Simulation summary

Formula & Case & Theory & Remark & E_seg relative to the same defect in bulk MoSi2 (negative = bound) [eV] \\
\hline
diffusion of the Si vacancy along the coincidence interface of tetragonal MoSi2(110) with bcc Ta(110) & matched at 3:7 surface cells, rotated by 24.7°, Ta strained by 1.4% and -3.1% & r2SCAN & this method missed its lab check; an idealized interface & -0.20 \\
diffusion of the pair of substitutional As and a vacancy on Si sites along the coincidence interface of tetragonal MoSi2(110) with Ti-terminated TiN(111) & matched at 4:9 surface cells, rotated by 0.1°, TiN strained by 0.9% and 0.6% & RPBE & the same calculation in r2SCAN missed its lab check; an idealized interface & -1.15 \\
diffusion of the Si self-interstitial along the coincidence interface of tetragonal MoSi2(110) with Ru(0001) & matched at 7:19 surface cells, rotated by 4.2°, Ru strained by 1.6% and 1.3% & r2SCAN & this method missed its lab check; an idealized interface; metastable, as the host can rebuild around the defect; the defect probably lies lower away from the interface & -2.97 \\
diffusion of the Mo vacancy along the coincidence interface of tetragonal MoSi2(110) with Ti(0001) & matched at 4:9 surface cells, rotated by 0.1°, Ti strained by 2.8% and 2.5% & PBEsol & the same calculation in r2SCAN missed its lab check; an idealized interface; metastable, as the host can rebuild around the defect & -2.32 \\